Simulation summary

With DFT-r2SCAN, we obtain for MnMoN [Pmn21] an E_f of -0.40 eV/atom.